DFT results

* MAX-phase chromium germanium carbide: DFT-PBEsol heat of formation -0.16 eV per atom
* MgZrSe₃ [P2₁/m]: r²SCAN+rVV10 heat of formation -1.52 eV per atom
* Ti₅Hg [Pmmn]: DFT-r2SCAN heat of formation -0.01 eV per atom
* Mg₂Mn [P4/nmm]: DFT-r2SCAN heat of formation 0.04 eV per atom
* KLiMgTe₂ [I-4m2]: r²SCAN+rVV10 heat of formation -1.20 eV per atom
* Sb₂O₃F₄ [C2/c]: DFT-r2SCAN heat of formation -1.95 eV per atom
* Zr₂GeO₆ [C2/c]: DFT-r2SCAN heat of formation -3.09 eV per atom
* CuTe2Cl [Pcca]: optB86b-vdW heat of formation -0.32 eV per atom